Computed values

With TPSS, we obtain for a neutral Ge monovacancy (site 4 of 4) in Sn3Si5C4Ge4 (P3m1, #156) (48-atom cell) (remark: doubtful: the cells may differ in a second way, such as a distortion that only some of them made, so their differences needn't come from the stated change) an electronic density of states near the Fermi level (within about 0.4 eV) of 0.121 states/eV per atom.
Calculations on a neutral Ca vacancy (12-fold site) in Ca3Al2Ge2 (Immm) (35-atom cell) with DFT (PBE) yield an electronic density of states near the Fermi level (within about 0.4 eV) of 0.302 states/eV per atom.